α-cristobalite SiO2(101) with 4.9 single silanols per nm², surface O atom (bonded to Si, and to Si of the adsorbate; 0.1 Å above the adsorbate-free surface's top heavy atom) beside the adsorbed product of the step O-SiH2(NEt2)* + H → O-SiH(NEt2)* + H2 (earlier: SiH2(NEt2)2 binds at O-H and loses NEt2 as HNEt2), coverage 0.61 per nm²; r²SCAN ΔSCF on r²SCAN+rVV10 geometries (remark: its lab check passed, but had no case like this; the product may have lower forms); core-level O 1s binding energy (from the vacuum level of the adsorbate-free surface, calibrated to one measured line): 537.79 eV; core-level O 1s binding-energy shift (relative to the substrate's own line): -0.18 eV; initial-state part of the O 1s shift (relative to the substrate's own line): 0.04 eV; final-state (screening) part of the O 1s shift (relative to the substrate's own line): -0.22 eV